Calculated properties

At the r2SCAN level, Cl substituting for S (site 1 of 3) in BaCaGeS4 (P21/m) (1 in 16) shows a computed HOMO-LUMO gap of 0.928 eV. According to mBEEF, Si replacing Al (site 1 of 2) in Ga4Al3Sb7 (P1, No. 1) (1 in 6) (remark: doubtful: it includes the strain energy of another functional's geometry) has an energy of substitution of 1.78 eV. According to LDA, Zn substituting for Al in L12 TiAl3 (Pm-3m) (1 in 24) has a density of states N(E) averaged over approximately EF ± 0.4 eV of 0.536 states/eV per atom. According to PBEsol+D3(BJ), Ca2Mg4Zn(0001) (R-3m, No. 166) (14.8 Å film) has a computed Eg of 0.00 eV. According to r2SCAN, a neutral C vacancy (next to 4 Si) in Ge5Si9C2 (Pm) (32-atom cell) has an average displacement of first-nearest-neighbor atoms away from the defect site of -0.039 Å and a maximum atomic displacement in the host lattice of 0.463 Å. At the PBEsol level, HfRh2Al5(100) (I4/mmm, No. 139) (6.1 Å film) shows a work function of 4.55 eV. At the PBEsol level, MnFe7Pt3Ni3 (P4mm, No. 99) shows a density of states N(E) averaged over approximately EF ± 0.4 eV of 0.967 states/eV per atom, a spin polarization near the Fermi level of -27.82 % and a largest on-site spin moment of 2.840 μB. According to HSE06, the (110) surface of NaSrAs (F-43m) (15.1 Å film) has an E_vac − E_VBM of 3.92 eV. At the HSE06 level, a neutral vacancy on the Ge sublattice (site 2 of 3) in Ti3Nb3Ge4 (Amm2, No. 38) (40-atom cell) shows a density of states N(E) averaged over approximately EF ± 0.4 eV of 0.361 states/eV per atom. According to r2SCAN, Hf2WSi2 (P4/mbm, No. 127) has a density of states N(E) averaged over approximately EF ± 0.2 eV of 0.274 states/eV per atom. According to HISS, ZnMn2SnO6 (R3, No. 146) (remark: doubtful) has a computed largest gap near EF of 1.662 eV. According to r2SCAN, the (010) surface of Zr2TiN (Immm) (6.1 Å film) has a density of states N(E) averaged over approximately EF ± 0.2 eV of 0.731 states/eV per atom. As measured, undoped InGaZnO4 (R-3m) has a band gap of 3.5 eV (single crystal). According to r2SCAN, Ca replacing Zn in InGaZnO4 (R3m, No. 160) (1 in 4) has a computed largest gap near EF of 2.047 eV and a computed HOMO-LUMO gap of 2.047 eV. According to LDA, the (110) surface of Rh4Pt (I4/m) (8.5 Å film) (remark: doubtful: it includes the strain energy of another functional's geometry) has a surface energy per unit area of 3.14 J m⁻². At the r2SCAN+rVV10 level, Se replacing Br (site 1 of 3) in MoBr4 (C2/m, No. 12) (1 in 24) shows an a-axis length of 12.18 Å, a cell parameter along the b axis of 6.937 Å, a unit-cell parameter c of 8.581 Å, an average distance from the dopant site to its 2 nearest neighbors of 2.398 Å and a ΔV_atom/V_atom of -0.165 %. According to HSE06, RbIrPoO6 (P312, No. 149) has a computed largest gap near EF of 0.744 eV, a computed HOMO-LUMO gap of 0.744 eV and a largest on-site spin moment of 1.340 μB. According to r2SCAN, S replacing B in WB (C2/c, No. 15) (1 in 14) has a density of states N(E) averaged over approximately EF ± 0.4 eV of 0.357 states/eV per atom. At the SOGGA level, ordered FrBr0.4I0.6 (C2/m, No. 12) (remark: doubtful) shows a reciprocal of the direction-averaged inverse hole effective mass of 1.625 m₀. According to vdW-DF-C09, a sheet of Nb2TiSe6 has a work function of 5.15 eV. According to r2SCAN, a (11-20) film of YIr2O6 (about 10 Å thick (on the ordered crystal's own axes), with C for the outermost O) has a density of states N(E) averaged over approximately EF ± 0.2 eV of 0.394 states/eV per atom. At the r2SCAN+D3(BJ) level, As replacing O (next to 1 Ga and 1 Ta) in Ba4GaTaO8 (Cmmm, No. 65) (1 in 24) shows a total magnetization of the cell of 1 μB and a largest on-site spin moment of 0.356 μB. According to r2SCAN, Ag3SiTe4(100) (I-42m, No. 121) (9.2 Å film) (remark: doubtful: the cells may differ in a second way, such as a distortion that only some of them made, so their differences needn't come from the stated change) has a surface energy per unit area of 0.39 J m⁻². According to HSE06, ordered ScSe0.5S0.5(11-20) (P63/mmc, No. 194) (3.7 Å film) (remark: doubtful: it includes the strain energy of another functional's geometry) has a surface energy per unit area of 0.78 J m⁻². According to PBEsol, a neutral Zn-on-Al antisite (site 2 of 2) in ZnAl4GeN6 (Cm, No. 8) (36-atom cell) (remark: doubtful: the moment doesn't fit the electron count, so bands are partly filled on this k-mesh) has a total magnetization of the cell of 0.778 μB and a largest on-site spin moment of 0.131 μB.